Simulation summary

crystal & symmetry & system & method & remark & result \\
\hline
elementary step CH3NC(CH3)NCH* + O* → CH3NC(CH3)NC* + OH* on Rh(111) & - & - & r2SCAN+rVV10//rev-vdW-DF2 & not checked against measurements; the slab's lower magnetic state isn't used & reaction energy with each species adsorbed separately 0.02 eV \\
gas-phase reaction Mo(N(CH3)2)4 → Mo(N(CH3)2)3 + N(CH3)2 & - & - & r2SCAN+rVV10//PBE0-D3(BJ) & not checked against measurements & 298 K enthalpy of reaction 271.0 kJ/mol \\
amorphous HfO2 with 6.7 OH per nm² & - & reaction Hf(NMe2)4 → HfC8H24N4(H)* (in which the surface's O-H bond parts, with what it took from the surface in brackets; Hf(NMe2)4 = tetrakis(dimethylamido)hafnium) at a full inhibitor layer of hexanethiol (bound by HexSH + OH* → C6H13S* + H2O; 4.2 per nm²), less one molecule per cell,, 1.19 nm² cell, gas at 10 Pa & transition-state theory on optB88-vdW//r2SCAN+rVV10 & not checked against measurements; from a constrained structure, not a true saddle; one patch of a glass that a learned potential made; the reference layer relaxed to a lower form; the top may be a constrained point on the way into the layer; with estimated vibrations & Arrhenius activation energy for reaction from the adsorbed state (250 °C) 0.42 eV; log k (base 10, k in s⁻¹) for the surface reaction from the adsorbed state at 250 °C 8.0; log10 of the reverse rate constant in s⁻¹ at 250 °C 11.9; log10(r_fwd / s⁻¹) per site at 250 °C, reverse reaction neglected 2.1 \\
amorphous In-Zn oxide (In:Zn = 5:1) & - & O atom (bonded to 3 In at 2.05 to 2.17 Å), defect-free, quenched sample 2 & r2SCAN with semicore states & such values missed their lab check; a learned potential made the glass & oxygen-17 quadrupolar coupling C_Q 5.25 MHz \\
beta-Ga2O3 & C2/m & C on O's site next to a vacancy of O, charge +2, on the O site with 4 Ga at 1.87 to 2.08 Å and the O site with 3 Ga at 1.84 to 1.94 Å & r2SCAN & such values missed their lab check, which had only other elements & Ga 2p initial-state CLS (binding-energy scale, perfect-crystal reference) of one atom at a distance of 1.7 Å from the defect centre 0.71 eV; Ga 2p initial-state CLS (binding-energy scale, perfect-crystal reference) of one atom at a distance of 2.4 Å from the defect centre 0.36 eV; Ga 2p initial-state CLS (binding-energy scale, perfect-crystal reference) of one atom at a distance of 2.7 Å from the defect centre 1.44 eV; Ga 2p initial-state CLS (binding-energy scale, perfect-crystal reference) of one atom at a distance of 2.8 Å from the defect centre 0.95 eV; Ga 2p initial-state CLS (binding-energy scale, perfect-crystal reference) of one atom at a distance of 3.0 Å from the defect centre 0.90 eV; Ga 2p initial-state CLS (binding-energy scale, perfect-crystal reference) of one atom at a distance of 3.2 Å from the defect centre 0.38 eV \\
the gas-phase dissociative ionization e⁻ + IBr → I + Br⁺ + 2 e⁻ & - & - & ωB97M-V//ωB97X-D3(BJ) & not checked against measurements & reaction threshold energy from thermochemistry at 0 K 13.31 eV \\
gaseous ScF & - & name: scandium monofluoride & ωB97M-V//ωB97X-D3(BJ) & spin-contaminated & ground-state 2S + 1 value 1 \\
otherwise H-covered Si0.75Ge0.25(001)-2×1, strained to the lattice of Si (−1.0%) & - & reaction Si2H6(g) → SiH3* + SiH3* (dissociative adsorption; SiH3 goes to the Si atom and SiH3 to the Ge atom) at the two atoms of one dimer (bare Si and bare Ge), 2.36 nm² cell & HSE06-D3(BJ)//r2SCAN+rVV10 & r2SCAN+rVV10 missed its lab check on barriers; one random arrangement of the alloy & barrier height referenced to the adsorbed state 0.72 eV; ΔE_TS with reactants at infinite separation as reference 0.07 eV; reverse reaction barrier 2.66 eV; energetic span of the reaction path (largest rise from any state to a later one) 0.72 eV \\
clean (010)-oriented NiSi surface (Pnma convention, b shorter than a and c) & - & B atom (in BCl2; bonded to 2 Cl, and to 2 Si of the surface) of reacted BCl3 (split into BCl2 (on Ni and Si) and Cl (on Si)), adsorbed at an areal density of 0.89/nm² & r2SCAN ΔSCF on r2SCAN+rVV10 geometries & its lab check passed, but had no case like this; the thin slab distorts; the surface is metastable, as it has a lower form; other products may be lower & BE(B 1s) relative to the Fermi edge with single-line experimental calibration 189.44 eV \\
Mo(110) (clean surface) & - & N atom (bonded to O, and to 3 Mo of the surface) of intact adsorbed NO, adsorbed at an areal density of 0.89/nm² & r2SCAN ΔSCF on r2SCAN+rVV10 geometries & not checked against measurements & E_B(N 1s) + Φ(adsorbate-free surface) − E_B(N 1s of N bonded to 3 H in gas-phase NH3) -2.85 eV; initial-state N 1s binding energy shift (vs. N bound to 3 H in gaseous NH3, work function of the adsorbate-free surface added) 2.74 eV; screening contribution ΔE_scr to the N 1s XPS shift from N with 3 H nearest neighbours in NH3 vapour, after adding the surface's pre-adsorption work function -5.59 eV \\
hydroxylated α-cristobalite SiO2(101) (single silanols, 4.9 OH/nm²) & - & band of the O-H stretch of weakly hydrogen-bonded OH bonded to Si (the higher in wavenumber of 2 such; one mode per cell) at the reacting site after the step Hf-O-H* + ZrCl4 → Hf-O-ZrCl3* + HCl (earlier: HfCl4 binds at O-H and loses Cl as HCl, then H2O replaces the grafted group's Cl with OH, releasing HCl (three times)), cell area 1.6 nm² & rev-vdW-DF2 & not checked against measurements; the product may have lower forms & infrared band strength per cell for out-of-plane polarisation 180 km/mol \\
monoclinic HfO2(001) on amorphous SiO2 & - & O atom (bonded to 1 Si at 1.62 Å and 1 Hf at 1.98 Å with an angle of 139°; bonded to the added Hf; 2.4 Å into the amorphous SiO2 from the interface) at interstitial Hf (charge 0; 1.1 Å into the amorphous SiO2 from the interface) in a stack & HSE06 & one small model of the interface; includes a wider rearrangement of the stack; atoms move off their sites & O IAO charge (ground state) -0.81 e \\
the aqueous conversion of [Co(NO3)(OH)(H2O)4] (octahedral, quartet, ligand bound by 1 O) to [Co(NO3)(OH)(H2O)3] (octahedral, quartet, ligand bound by 2 O) & - & balanced by liquid water; ligand, in any protonation state: nitrate & LC-ωPBE-D3(BJ)/SMD//B3LYP-D4 with no outer waters & not checked against measurements & ΔG°(25 °C) -9.8 kJ/mol \\
GaSb & - & Na_i defect & HSE06 & a lower state may be missing; this method missed its lab check & highest stable defect charge state 1 e; lowest charge state that is stable 0.00 e \\
first transition state in the aqueous cleavage of the Si-H bond of Si(SiH3)(CH3)(OH)-H (a cluster model of silicon with carbon) by water & - & 3 further explicit waters, in pure water, associative path; at this point: Si-O forms and H transfer & ωB97M-V/SMD//B3LYP-D4 & - & Wiberg bond order between the central Si and the leaving H 0.76; IAO partial charge of the central Si 1.11 e; leaving-hydrogen IAO charge -0.29 e; Wiberg bond index of the forming Si–O bond 0.55 \\
AlAs & - & P_Al defect & HSE06 & - & minimum P–As interatomic distance in charge state -1 2.40 Å; magnitude of the P displacement from its lattice site for defect charge -1 1.15 Å \\